Simulation summary

GGA-PBEsol gives CoPt₂Cu₂Al [No. 42] (at 12 GPa) a magnetic moment of 0.16 μB per atom.
LDA gives 3R-tantalum disulfide (+0.5% biaxial strain parallel to (0001)) an average DOS within approximately ±0.2 eV of the Fermi level of 0.773 states/eV per atom, an avg. Fermi velocity vF of 2.811 10⁵ m/s, a total energy per atom referenced to zero strain of 0.839 meV atom⁻¹ and a mean in-plane stress σ∥ (positive = tensile) of 1.386 GPa.
rev-vdW-DF2 predicts that Si6C5Sn [P3m1] (at 0.5 GPa) has an average DOS within approximately ±0.4 eV of the Fermi level of 0.253 states/eV per atom.
vdW-DF2 gives YLuCl₂Br₄ [No. 5] (-0.75% biaxial strain parallel to (001)) a calculated band gap Eg of 3.87 eV.
LDA gives ytterbium(II) bromide [No. 164] an effective mass of electrons of 0.28 m0.
MACE-MPA-0 (machine-learned potential) gives HfSn₃S₄Te₄ [No. 5] (remark: without LO-TO splitting) a top zone-centre optical mode of 296 cm^-1.
r²SCAN predicts that Ba₂HfSTe₂Se [No. 71] has a crystallographic density Dx of 5.964 g/cc, an average nearest-neighbor distance of 2.897 Å, an a of 4.980 Å, a lattice constant b of 5.210 Å, a c-axis lattice parameter of 17.59 Å and an average Hf-site bond length (6 nearest neighbors) of 2.672 Å.
MACE-MPA-0 (machine-learned potential) predicts that ZrTaHf6 [Amm2] (remark: doubtful: it relaxed to a cell whose proportions differ from the given one's by over 8%; without LO-TO splitting) has a top zone-centre optical mode of 135 cm^-1.
mTASK gives CaBSbO₅ [No. 152] an effective mass of electrons of 0.68 m0.
PET-OMAD-S+D3(BJ) (machine-learned potential) gives ScSeCl [Pmmn] a lowest optical phonon frequency at Γ (imaginary shown as negative) of 81.61 cm^-1.
GGA-PBEsol gives RbLaS2 [R-3m] a θD from the mean sound velocity of 255.6 K.
HSE predicts that Pb₄GeS₂Se₃ [No. 166] (-1.5% biaxial strain parallel to (112̄0)) has a calculated band gap Eg of 0.47 eV.
SCAN predicts that Ga₂AlAsN₂ [No. 20] (remark: doubtful: it includes the strain energy of another functional's geometry) has a ΔHf of -0.49 eV per atom.
HSE predicts that InGaS3 [P61] (-2% biaxial strain in the (0001) plane) has an average volume per atom of 23.5 A^3/atom.
r²SCAN predicts that Ni₅In₂Sn [No. 139] has an average volume per atom of 14.0 A^3/atom.
evGW0@r2SCAN predicts that MgGaF5 [C2/c] (-3.6% biaxial strain in the (100) plane, other dimensions held) has a calculated Eg^dir of 10.92 eV.